compound, system, method, remark, result
the gas-phase ligand exchange Pt(CH3)3Cp + AlH3 → PtH(CH3)3 + AlH2Cp, -, transition-state theory with Eckart tunneling on ωB97M-V//ωB97X-D3(BJ), not checked against measurements; one step's saddle wasn't found in DFT; the pair may be trapped as a complex, log10 of the per-collision reaction probability at 100 °C in the high-pressure limit -10.5; log10 of the per-collision reaction probability at 200 °C in the high-pressure limit -7.9; log10 of the per-collision reaction probability at 300 °C in the high-pressure limit -6.6; log10 of the per-collision reaction probability at 400 °C in the high-pressure limit -6.2
third transition state in the aqueous cleavage of the Si-N bond of Si(NH2)2F-NHSiH3 (a cluster model of silicon nitride) by acid hydrolysis with H3O⁺, "3 further explicit waters, etchant at 1 mol/L, associative path; at this point: 2 H transfers", B3LYP-D4/C-PCM, -, internuclear distance of the scissile Si–N bond to the leaving group 1.726 Å; modulus of the imaginary frequency ω_i 630 cm^-1
InGaZnO4 in the amorphous state, "O atom (bonded to 2 In and 1 Zn; 2.95 Å from the defect) at an O vacancy holding one H (charge -1; as H on metal; the missing O was bonded to 1 In, 2 Ga and 1 Zn; nearest metals Zn at 1.8 Å, Ga at 2.2 Å, Ga at 2.4 Å, In at 2.5 Å and Ga at 2.9 Å)", HSE06 on r2SCAN geometries, "such values missed their lab check; a learned potential made the glass; it may ionize in a larger cell; metals trap two of the electrons, and in HSE06 such forms are almost never as stable as charge +1; includes a lasting rearrangement of the glass", nuclear quadrupole coupling constant C_Q of ¹⁷O 5.55 MHz
α-quartz SiO2, "Os substituting for Si, spin-polarized, total moment 2 μB at charge state +2 and 1 μB at charge state +1", DD-r2SCAN, the spin is unsure; such values missed their lab check, "ΔE_rel at q = +2, initial geometry q = +1 1.36 eV; Huang–Rhys factor on the q = +2 potential energy surface, starting from the q = +1 structure 43; effective mode energy in charge state +2, one-dimensional +2/+1 configuration coordinate 25 meV; ΔE_rel at q = +1, initial geometry q = +2 1.47 eV; Huang–Rhys factor on the q = +1 potential energy surface, starting from the q = +2 structure 39; effective mode energy in charge state +1, one-dimensional +2/+1 configuration coordinate 32 meV"